Task: estimate the HSE06-D3(BJ)//r2SCAN+rVV10 with a CCSD(T) cluster correction result for the reaction SiH2Cl2(g) → SiH2Cl* + Cl* (dissociative adsorption) at two bonded surface atoms (bare Si and bare Si) on hydrogen-passivated silicon (110) surface outside the reaction site (1.25 nm² cell) (remark: not checked against measurements).
Answer: energy of adsorption before reaction, with negative values for bound states -0.39 eV and energy of reaction, from isolated reactants to product -2.35 eV

Q: What does HSE06-D3(BJ)//r2SCAN+rVV10 give for the etch step (*O)3Si(OH) + HCl(g) → (*O)3SiCl + H2O(g) (HCl replacing OH) on α-quartz SiO2(10-10) with 7.6 vicinal silanols per nm² (1.31 nm² cell) (remark: not checked against measurements)?
A: The energy change on adsorption of the intact reactant (negative if bound) is -0.42 eV, the ΔE_rxn with reactants and products at infinite separation is 0.54 eV, the reaction energy from separated reactants to adsorbed products is -0.08 eV and the energy required to desorb the volatile reaction product is 0.63 eV.

Q: What does HSE06-D3(BJ)//r2SCAN+rVV10 give for the reaction AsH3(g) → AsH2* + H* (dissociative adsorption) at two bonded surface atoms (bare Ge and bare Ge) on hydrogen-passivated silicon (110) surface outside the reaction site (1.25 nm² cell) (remark: not checked against measurements)?
A: The energy of adsorption before reaction, with negative values for bound states is -0.86 eV and the energy of reaction, from isolated reactants to product is -2.03 eV.